InAl3NAs3 (Cm), biaxially strained by +3% in the (001) plane, cell otherwise fixed by PBEsol → average nearest-neighbor distance 2.206 angstrom, shortest As–X distance (X in the first shell) 2.481 angstrom, longest As bond length in the first coordination shell 2.703 angstrom
KTaO3 (potassium tantalum oxide) (Pm-3m), (111)-plane biaxial strain: +2.4% by GW (G0W0 from LDA) → computed band gap 3.34 eV; vs measured: KTaO3 (Pm-3m): band gap = 3.6 eV (n-type)